Computed values

Q: What does rVV10 give for CrBrI2 (space group Amm2) (remark: not the ground state)?
A: The calculated band gap is 0.78 eV.

Q: What does GGA-PBEsol give for tetragonal Mn3Pt4Cu (space group P4/mmm) (remark: not the ground state)?
A: The volume is 14.0 Å³ per atom.

Task: estimate the r²SCAN result for orthorhombic CdAlF5 (space group Immm).
Answer: calculated band gap 5.56 eV

Task: estimate the GGA-PBEsol result for orthorhombic scandium(III) selenide (Sc2Se3) (space group Fddd) (-2% isotropic strain within the (001) plane).
Answer: energy relative to the unstrained cell 7.313 meV/atom and mean in-plane stress, positive in tension -2.427 GPa

Task: estimate the PET-OMat-S (machine-learned potential) result for Sn3Pb3S2Te4 (space group Pm) (+0.5% uniaxial strain along [100]).
Answer: volume 31.9 Å³ per atom

Q: What does HSE06 give for Ta3Pd (space group Cmmm) (at 8 GPa)?
A: The bulk modulus is 240 GPa.

Task: estimate the HSE06 result for orthorhombic K3NbSe2Te2 (space group Fmm2).
Answer: lattice constant a 10.88 Å, lattice constant b 12.68 Å, lattice constant c 8.613 Å, density 3.485 g/cm³ and mean distance to the nearest neighbour 2.809 Å

Q: What does HSE06 give for rhombohedral CdH12TeO9 (space group R3) (P = 3 GPa)?
A: The lattice constant a is 9.097 Å, the lattice constant c is 8.639 Å, the density is 3.187 g/cm³ and the mean distance to the nearest neighbour is 1.161 Å.

Q: What does PET-OMAD-S (machine-learned potential) give for tetragonal V2B (space group I4/mcm)?
A: The shear modulus (Hill average) is 156.0 GPa, the Young's modulus (Hill average) is 378.6 GPa, the elastic constant C11 is 421.2 GPa, the elastic constant C12 is 82.14 GPa, the elastic constant C13 is 157.0 GPa and the elastic constant C33 is 347.3 GPa.

Task: estimate the r2SCAN+SOC result for tetragonal AgCrRh2 (space group P4/mmm) (with the lattice vectors of MgCrRh2).
Answer: magnetic moment 0.59 μB per atom

Q: What does PET-OMat-S (machine-learned potential) give for tetragonal ordered TaW0.8Mo0.2 (space group P4/mmm)?
A: The shear modulus (Hill average) is 64.82 GPa, the Young's modulus (Hill average) is 178.0 GPa, the elastic constant C11 is 340.1 GPa, the elastic constant C12 is 180.7 GPa, the elastic constant C13 is 180.4 GPa and the elastic constant C33 is 339.3 GPa.

Q: What does mTASK give for triclinic C17H10N5O8Se4 (space group P-1) (remark: doubtful)?
A: The electron effective mass is 5.73 electron masses.

Q: What does r²SCAN give for cubic Ir7Ga (space group Fm-3m)?
A: The density of states within about 0.2 eV of the Fermi level is 0.740 states/eV per atom.

Q: What does r2SCAN+D3(BJ) give for orthorhombic SrBi2S4 (space group Cmcm)?
A: The formation energy is -1.08 eV per atom.

Q: What does GFN1-xTB (tight binding) give for rhombohedral Bi8Te3 (space group R-3m)?
A: The elastic constant C44 is 66.29 GPa, the Poisson's ratio (Hill average) is 0.311, the longitudinal speed of sound in a polycrystal is 3.372 km/s, the transverse speed of sound in a polycrystal is 1.765 km/s and the elastic Debye temperature is 184.4 K.

Task: estimate the r²SCAN result for orthorhombic Rb2K2Mg2SnSi (space group Amm2).
Answer: formation energy -0.12 eV per atom

Q: What does HSE06 give for CsRb2AsO4 (space group I-42m)?
A: The electron effective mass is 0.41 electron masses.

Task: estimate the PET-OMat-S (machine-learned potential) result for monoclinic Ag2SbAlTe4 (space group C2).
Answer: bulk modulus 37 GPa

Task: estimate the r²SCAN result for VRh6In (space group P4/mmm).
Answer: density of states within about 0.2 eV of the Fermi level 0.910 states/eV per atom, shear modulus (Hill average) 112.0 GPa, Young's modulus (Hill average) 290.5 GPa, elastic constant C11 349.1 GPa, elastic constant C12 192.2 GPa and elastic constant C13 183.3 GPa

Q: What does MGGAC give for tetragonal KCuC2 (space group P4/mmm)?
A: The electron effective mass is 0.54 electron masses.

Q: What does r2SCAN+rVV10 give for monoclinic FeBi2F8 (space group C2/m)?
A: The volume is 14.3 Å³ per atom.

Task: estimate the rev-vdW-DF2 result for TiOI2 (space group R3m).
Answer: formation energy -1.59 eV per atom

Q: What does GGA-PBEsol give for SnGe2SeTe2 (space group Cm) (+1.5% uniaxial strain along [010], other dimensions held) (remark: doubtful: the gap is so narrow that the bands may be inverted)?
A: The hole mass (harmonic mean over directions) is 0.163 m_e.

Task: estimate the TASK result for magnesium metasilicate post-perovskite (space group Cmcm).
Answer: reflectance at 589 nm 6.107 %, refractive index at 589 nm 1.657, extinction coefficient at 589 nm 0.000, refractive index at 193 nm 1.764 and extinction coefficient at 193 nm 0.000
In experiments on MgSiO3 (clinoenstatite), the refractive index is 1.654 (at 589 nm, single listed index).